Calculated properties

Na3SbTe3 [P213], (301) slab by r2SCAN+rVV10 → surface energy 0.37 J/m2
Cs2Zn3SnP4 [Cm] by r2SCAN+rVV10 → density 4.69 g/cm³, energy above competing phases 14 meV/atom, cohesive energy 2.86 eV/atom
MgLiBN2 [I-4m2] by DFT-r2SCAN → volume 12.6 Å³/atom
Al31AuO48 [R3] by DFT-r2SCAN → density 4.33 g/cm³, energy above competing phases 38 meV/atom, cohesive energy 6.31 eV/atom
SnPd5Si [P4/mmm], (001) slab by RPBE → adsorption energy of O by RPBE 1.19 eV, adsorption energy of CO by RPBE -1.17 eV, adsorption energy of O less that of CO by RPBE 2.352 eV
Hf15VO32 [Cm] by DFT-r2SCAN → volume 9.9 Å³/atom
TaZrSi [Pnma], (112) slab by DFT-r2SCAN → work function 4.03 eV
Ga9Ni2Ca3 [Immm] by r2SCAN+rVV10 → net magnetic moment 0.00 μB/atom
SnCd2SiAs4 [I-4] by HSEsol → volume 25.3 Å³/atom
ZrSc4Zn3Ag8F28 [P1] by DFT-HSE06 → theoretical band gap 3.06 eV
V4SiSe4S4 [I-4m2], neutral Va_Se, Se-rich by r2SCAN+rVV10 → formation energy 2.50 eV
TbBi2O4Br [P4/mmm] by G₀W₀@r2SCAN (remark: 4f levels left out) → theoretical band gap by G0W0 2.68 eV
InAsTe3 [Cmc21] by rev-vdW-DF2 → volume 30.2 Å³/atom
V4NaO8 [Cm] by DFT-r2SCAN → formation energy -2.57 eV/atom
Ba16Sn7CS32 [P1] by r2SCAN+rVV10, without spin-orbit coupling, at 300 K → density-of-states mass of the electrons 0.55 mₑ, density-of-states mass of the holes 9.80 mₑ
W4Ta5 [I4/mmm], (310) slab by DFT-r2SCAN → surface energy 3.39 J/m2
K2Zn3S4 [Ibam] by r2SCAN+rVV10 → density 3.34 g/cm³, energy above competing phases -5 meV/atom, cohesive energy 3.28 eV/atom
Pb3O4 [P42/mbc], interstitial H by r2SCAN, against HSE06's band edges → defect's donor level, below the conduction-band bottom 0.48 eV, defect's deepest level, from the nearer band edge 0.48 eV, defect's acceptor level, above the valence-band top 1.61 eV, formation energy of interstitial H⁺ at the valence-band top -1.15 eV
In2Sr3P4 [Pnnm] by DFT-HSE06 → theoretical band gap 1.33 eV
V2KTe3 [R-3m], (01-15) slab by r2SCAN+rVV10 → work function 3.74 eV
RuNi2Sc8 [C2/m], (201) slab by RPBE (remark: on (201), next to Sc) → barrier to splitting gaseous CH4 in RPBE 0.882 eV, transition-state energy for splitting CH4 in RPBE 0.88 eV
Ca3YTe4 [Cmmm] by r2SCAN+rVV10 → elongation of the equilibrium shape 1.04, flatness of the equilibrium shape 1.01, mean surface energy of the equilibrium shape 0.499 J/m², formation energy of a 5 nm particle -1.675 eV per atom, sphericity of the equilibrium shape 0.81
Ca26Pb(O2)27 [I4/mmm] by DFT-r2SCAN → volume 12.1 Å³/atom
AlZr3N [Cmcm], (130) slab by DFT-r2SCAN (remark: on (130), next to Zr) → barrier to splitting adsorbed H2 in r2SCAN 0.06 eV, transition-state energy for splitting H2 in r2SCAN -0.38 eV